DFT results

DFT-r2SCAN gives chlorine diffusion along the Σ11 (113)[11̄0] symmetric tilt grain boundary in face-centered cubic silver (remark: this method missed its lab check) an Em of the Cl–vacancy complex on Ag sites, ∥ [11̄0] of 0.62 eV, an Em of the Cl–vacancy complex on Ag sites, ∥ [332̄] of 0.90 eV, a migration energy of the Cl interstitial or interstitialcy along [11̄0] of 0.35 eV and a migration energy of the Cl interstitial or interstitialcy along [332̄] of 0.54 eV.